GGA-PBEsol gives a nanosheet of AlNbAs$_{2}$Cl$_{2}$ (on the lattice of AlNbAs2Br2) a nearest-neighbor distance averaged over all atoms of 2.469 angstrom, a thickness between the outermost atoms of 3.178 angstrom and a mean first-shell distance at the Cl site of 2.554 angstrom. GGA-PBE gives tetragonal Ti$_{3}$Al$_{5}$ (space group P4/mmm) (on the lattice of Mo3Al5) a nearest-neighbor distance averaged over all atoms of 2.706 angstrom and an average of the 12 shortest interatomic distances from the Ti site of 2.791 angstrom. GGA-PBEsol gives hexagonal Sc$_{2}$O$_{2}$S (space group P6$_{3}$/mmc) (+1.5% uniaxial strain along [1-100], other dimensions held) a nearest-neighbor distance averaged over all atoms of 2.222 angstrom, a shortest Sc–X distance (X in the first shell) of 2.101 angstrom and a distance from scandium to the furthest atom in its first coordination sphere of 2.145 angstrom. GGA-PBEsol predicts that rhombohedral Zn$_{2}$SeTe (space group R3m) (+2% uniaxial strain along [0001], other dimensions held) has a nearest-neighbor distance averaged over all atoms of 2.509 angstrom, a shortest Se–X distance (X in the first shell) of 2.463 angstrom and a distance from selenium to the furthest atom in its first coordination sphere of 2.515 angstrom.